Hf0.5Zr0.5O2:Ti (Pca2₁, Ti on 18.8% of cation sites), relaxed lattice parameters and positions (zero stress), one Hf13Zr13Ti6O64 SQS, no configurational averaging by r2SCAN => ⟨ε^S⟩, static relative permittivity 31.4, clamped static relative permittivity along a (long axis) 23.9, static dielectric constant along b at fixed strain 35.1, static k value along the polar c axis at fixed strain 35.3
gas-phase dissociation SiCl2(OiPr) → SiCl2 + OiPr by B2GP-PLYP-D3(BJ)//ωB97X-D3(BJ) (remark: not checked against measurements) => bond cleavage energy at 0 K 3.22 eV